{"formula": "single H2O molecule on suspended graphene with a one-ring hexavacancy whose 6 edge carbons are substituted by nitrogen", "xc": "HSE06-D3(BJ) on r²SCAN+rVV10 geometries", "remark": "r2SCAN+rVV10 missed its lab check on the few such cases measured; may not be converged; one such state, which may not be the lowest", "energy relative to the free gas (dissociated and chemisorbed) [eV]": 0.231}